a free-standing (001) slab of polar orthorhombic (Pca21) HfO2 with 6 cation layers (c polar, 52 Å² 1×2 cell, 2 × (OH⁻ on the P+ surface, H⁺ on the P− surface), 2 Lu replacing Hf in the outermost cation layer at P−, 1 oxygen vacancy per cell) was studied in r²SCAN+rVV10 (remark: not checked against measurements; sensitive to the arrangement of H), where its vacuum-level step change ΔΔE_vac (doped minus undoped, positive minus negative side of the polarisation) equals -0.94 eV.
a free-standing (001) slab of polar orthorhombic (Pca21) ZrO2 with 6 cation layers (polar axis along c, 1×2 supercell, positive face with 2 added OH⁻ and negative face with 2 added H⁺, 1 substitutional Ce on Zr per 53 Å² cell, dopants in the middle layers) was studied in PBEsol on r²SCAN+rVV10 geometries (remark: not checked against measurements; sensitive to the arrangement of H; its sign can depend on which middle layer the dopants took), where its vacuum-level step change ΔΔE_vac (doped minus undoped, positive minus negative side of the polarisation) equals 0.20 eV.
Within r²SCAN+rVV10, a slab model of the tetragonal Hf0.5Zr0.5O2 (101) surface (P42/nmc, free-standing, 6 cation layers) (indexed on a 3.6 × 3.6 × 5.2 Å cell, Hf and Zr in alternate planes, with 2 H2O taken up on each face, doped with 1 La for Hf and 1 interstitial H per 45 Å² cell, dopants in the outermost cation layer at the face with the higher vacuum level before doping) (remark: not checked against measurements; sensitive to the arrangement of H) is found to have a vacuum-level step of the doped film minus that of the undoped film (each as the originally higher-level face minus the other) of -0.91 eV.
a free-standing (001) slab of polar orthorhombic (Pca21) Hf0.5Zr0.5O2 with 6 cation layers (c-axis polar, Hf and Zr planes alternating, (1×2) cell, 2 OH⁻ adsorbed at the positive polar face and 2 H⁺ at the negative polar face, 2 Sm substituted for Hf and 1 O vacancy in each 53 Å² cell, dopants in the first cation layer of the negative polar face) was studied in PBEsol on r²SCAN+rVV10 geometries (remark: not checked against measurements; includes a lasting rearrangement of the host; sensitive to the arrangement of H), where its vacuum-level step change ΔΔE_vac (doped minus undoped, positive minus negative side of the polarisation) equals -0.71 eV.
Within r²SCAN on r²SCAN+rVV10 geometries, a free-standing (001) slab of polar orthorhombic (Pca21) ZrO2 with 6 cation layers (bulk polarization along c, 1×2 supercell (53 Å²) containing 1 Ca in place of Zr in the central layers and 1 O vacancy, with 2 OH⁻ bound to the positive termination and as many H⁺ to the negative) (remark: not checked against measurements; includes a rearrangement of a face; sensitive to the arrangement of H; its sign can depend on which middle layer the dopants took) is found to have a vacuum-level step change ΔΔE_vac (doped minus undoped, positive minus negative side of the polarisation) of -1.27 eV.
a free-standing wurtzite (P6_3mc) ZnO(0001) slab with 7 cation layers (2×2 cell, with 2 × (OH⁻ added on the positive face and H⁺ added on the negative face), doped with 2 N for O and 1 O vacancy per 36 Å² cell, dopants in the middle layers) was studied in PBEsol on r²SCAN+rVV10 geometries (remark: not checked against measurements; unsure, as the film's gap is nearly or fully closed in r2SCAN+rVV10; sensitive to the arrangement of H; its sign can depend on which middle layer the dopants took), where its vacuum-level step change ΔΔE_vac (doped minus undoped, positive minus negative side of the polarisation) equals 0.06 eV.
a free-standing (001) slab of polar orthorhombic (Pca21) ZrO2 with 6 cation layers (P along [001], 1×2 supercell, 2 each of OH⁻ on the (+) polar surface and H⁺ on the (−) polar surface, Zr-site doping with 1 Be plus 1 O vacancy per 53 Å² supercell, Be in cation layer 1 counted from the (+) surface) was studied in PBEsol on r²SCAN+rVV10 geometries (remark: not checked against measurements; includes a lasting rearrangement of the host; sensitive to the arrangement of H), where its vacuum-level step change ΔΔE_vac (doped minus undoped, positive minus negative side of the polarisation) equals 0.17 eV.
Within r²SCAN on r²SCAN+rVV10 geometries, a free-standing (111) slab of polar orthorhombic (Pca21) ZrO2 with 6 cation layers (polar axis c, with 1 × (OH⁻ added on the positive face and H⁺ added on the negative face), doped with 1 Ge for Zr per 46 Å² cell, dopants in the outermost cation layer at the polarization's positive face) (remark: not checked against measurements; sensitive to the arrangement of H) is found to have a vacuum-level step change ΔΔE_vac (doped minus undoped, positive minus negative side of the polarisation) of -0.29 eV.
Within PBEsol on r²SCAN+rVV10 geometries, a free-standing (001) slab of polar orthorhombic (Pca21) HfO2 with 6 cation layers (c polar, 52 Å² 1×2 cell, 2 × (OH⁻ on the P+ surface, H⁺ on the P− surface), 1 Ca replacing Hf in the outermost cation layer at P−, 1 oxygen vacancy per cell) (remark: not checked against measurements; sensitive to the arrangement of H) is found to have a vacuum-level step change ΔΔE_vac (doped minus undoped, positive minus negative side of the polarisation) of -0.92 eV.
Within r²SCAN+rVV10, a free-standing (111) slab of polar orthorhombic (Pca21) Hf0.5Zr0.5O2 with 6 cation layers (polar axis c, Hf and Zr in alternate planes, with 1 × (OH⁻ added on the positive face and H⁺ added on the negative face), doped with 2 N for O and 1 O vacancy per 45 Å² cell, dopants in the outermost cation layer at the polarization's positive face) (remark: not checked against measurements; includes a lasting rearrangement of the host; sensitive to the arrangement of H) is found to have a vacuum-level step change ΔΔE_vac (doped minus undoped, positive minus negative side of the polarisation) of -0.29 eV.
a free-standing (101) film of 6 cation layers cut from tetragonal (P42/nmc) Hf0.5Zr0.5O2 (indexed on a 3.6 × 3.6 × 5.2 Å cell, Hf and Zr in alternate planes, with 2 H2O taken up on each face, doped with 1 Si for Hf per 45 Å² cell, dopants in the second cation layer at the face with the higher vacuum level before doping) was studied in LDA on r²SCAN+rVV10 geometries (remark: not checked against measurements; sensitive to the arrangement of H), where its vacuum-level step of the doped film minus that of the undoped film (each as the originally higher-level face minus the other) equals 0.00 eV.
Within r²SCAN on r²SCAN+rVV10 geometries, a free-standing (111) slab of polar orthorhombic (Pca21) ZrO2 with 6 cation layers (polar axis c, 1 OH⁻ on the positive face and 1 H⁺ on the negative face, with 2 Gd for Zr and 1 O vacancy per 46 Å² cell, dopants in the outermost cation layer at the negative face) (remark: not checked against measurements; includes a lasting rearrangement of the host; sensitive to the arrangement of H) is found to have a vacuum-level step change ΔΔE_vac (doped minus undoped, positive minus negative side of the polarisation) of 0.73 eV.
Within r²SCAN on r²SCAN+rVV10 geometries, a free-standing (-111) film of 6 cation layers cut from monoclinic (P21/c) Hf0.5Zr0.5O2 (Hf and Zr in alternate planes, with 2 H2O taken up on each face, doped with 1 Ge for Hf per 44 Å² cell, dopants in the middle layers) (remark: not checked against measurements; sensitive to the arrangement of H; its sign can depend on which middle layer the dopants took) is found to have a vacuum-level step of the doped film minus that of the undoped film (each as the originally higher-level face minus the other) of 0.02 eV.
Within LDA on r²SCAN+rVV10 geometries, a free-standing (111) slab of polar orthorhombic (Pca21) HfO2 with 6 cation layers (polar axis c, with 1 × (OH⁻ added on the positive face and H⁺ added on the negative face), doped with 1 La for Hf and 1 interstitial H per 45 Å² cell, dopants in the outermost cation layer at the polarization's positive face) (remark: not checked against measurements; includes a lasting rearrangement of the host; sensitive to the arrangement of H) is found to have a vacuum-level step change ΔΔE_vac (doped minus undoped, positive minus negative side of the polarisation) of -0.75 eV.